Simulation summary

θ-aluminum oxide [C2/m], substitutional N on the O site complexed with an O vacancy, charge 0, spin 1/2, on the O site with 3 Al at a mean 1.83 Å and the O site with 4 Al at a mean 1.93 Å, about Cs symmetry, nucleus: Al with 3 O at 1.75 to 1.78 Å, with the most spin / DD-PBE0 on HSE06 geometries (remark: this charge is never the stable one; the isotropic part lacks core polarization) / isotropic ²⁷Al HFCC: 595 MHz / b(²⁷Al) = (A<sub>∥</sub> − A<sub>iso</sub>)/2: 33.2 MHz
aluminum nitride (AlN), substitutional Hg on the Al site, charge +1, spin 1, about Cs symmetry, nucleus: Al with 4 N at 1.88 to 1.90 Å, 1.9 Å from the atom with the most spin / r2SCAN on HSE06 geometries (remark: the isotropic part lacks core polarization) / isotropic ²⁷Al HFCC: -8.56 MHz / b(²⁷Al) = (A<sub>∥</sub> − A<sub>iso</sub>)/2: 0.36 MHz